With DFT-LDA, we obtain for the neutral H interstitial (H_i) in rhombohedral GeSi7 (R3m) (in-plane biaxial strain of +1%, (0001) orientation (pseudocubic {111}), 32-atom simulation cell, elemental phases as reference) a defect formation energy of 1.2 eV. Calculations on the (0001) surface of ReFe3 (P63/mmc) (4.0 Å film) with r²SCAN (remark: doubtful) yield a density of states within about 0.2 eV of the Fermi energy of 1.350 states/eV per atom, a spin polarisation of the electronic states near the Fermi level of -55.64 % and a largest on-site spin moment of 2.007 μB.